DFT results

When Ni(dmap) adsorbed on Ni/Si-terminated NiSi(111) precovered with 10.4 O per nm² (1.54 nm² cell, dmap: 1-dimethylamino-2-propoxide) is calculated with rev-vdW-DF2 (remark: the surface itself rearranges; the layer rearranges into a lower form than its reference; the layer has a lower arrangement that the search missed; may include a further rebuilding of the surface), the internal Ni-N bond length of the adsorbate is 2.08 Å and the internal C-N bond length of the adsorbate is 1.49 Å.